Calculated properties

According to HSE06 at r2SCAN's lattice, Si on Zr's site next to a vacancy of O in monoclinic ZrO2 (space group P21/c) (charge 0, at a 3-fold site of O, C1 symmetry) has a mean separation of the defect's silicon atom from 2 neighbouring oxygen atoms of 1.707 Å.